First-principles data

When In on Sn's site next to Nb on Sn's site in rutile SnO2 (P42/mnm) (charge +1, spin 1/2, about Cs symmetry, nucleus: Sn with 6 O at 2.05 to 2.11 Å, 4.9 Å from the atom with the most spin, mean of 2 alike) is calculated with DFT-HSE06 (remark: the isotropic part lacks core polarization), the Fermi contact term of the ¹¹⁹Sn hyperfine interaction is 12.8 MHz and the ¹¹⁹Sn dipolar hyperfine coupling T (A∥ = a_iso + 2T) is -0.64 MHz.